Computed values

We ran GGA-PBEsol on BaSr₂Zn₃O₆ (space group C2, No. 5) (at 1.5 GPa) and found that its volume is 15 Å³/atom.
When CoAuSn₄ (space group P4/mmm, No. 123) is calculated with MACE-MPA-0 (machine-learned potential), the volume is 23 Å³/atom.
We ran r2SCAN+D3(BJ) on ZrTiN₂O (space group C2/m, No. 12) and found that its volume is 12 Å³/atom.
When LiNbO3-type ZnTiO3 (space group R3c) (+3% biaxial strain in the (0001) plane) is calculated with r²SCAN, the volume is 11 Å³/atom.
We ran DFT-LDA on Ta₃W₅ (space group Im-3m, No. 229) and found that its volume is 16 Å³/atom.
We ran MS-B86bl on MgLaCd2 (space group Fm-3m) and found that its volume is 26 Å³/atom.
We ran HSE on Sn₄MgS₅ (space group R-3m, No. 166) and found that its volume is 23 Å³/atom.
We ran SG4 on Ga2Al3As5 (space group R3m) and found that its volume is 23 Å³/atom.
We ran r²SCAN on Hf₄Ga₂CN (space group P-3m1, No. 164) and found that its volume is 16 Å³/atom.
We ran HSE on La₃Zn₃Si₂Ge (space group R32, No. 155) and found that its volume is 23 Å³/atom.
When In2GaAl2N5 (space group I-4m2) is calculated with r2SCAN+D3(BJ), the volume is 12 Å³/atom.
We ran SevenNet-0 (machine-learned potential) on Ba4RhAsBrCl (space group P2/m) (-1% uniaxial strain along [010]) and found that its volume is 37 Å³/atom.
When Li₂VI₃F (space group Immm, No. 71) is calculated with HSE, the volume is 27 Å³/atom.
When YBrCl₂ (space group P1, No. 1) is calculated with PET-OMat-S+D3(BJ) (machine-learned potential), the volume is 32 Å³/atom.
We ran BEEF-vdW on HfSn₂Te₆ (space group P-3m1, No. 164) (-1% biaxial strain in the (0001) plane) and found that its volume is 34 Å³/atom.
When Lu₄S₃O₄ (space group Amm2, No. 38) is calculated with r²SCAN, the volume is 16 Å³/atom.